{"compound": "amorphous InGaZnO4", "system": "O atom (bonded to 3 In and 1 Zn; 3.31 Å from the defect) at interstitial H (charge +1; as a hydroxyl; nearest metals In at 2.4 Å, In at 2.7 Å, Zn at 2.8 Å, Ga at 2.8 Å and In at 2.9 Å)", "method": "r²SCAN", "remark": "such values missed their lab check; a learned potential made the glass", "quadrupole coupling C_Q of ¹⁷O [MHz]": -3.33, "field-gradient asymmetry η": 0.75}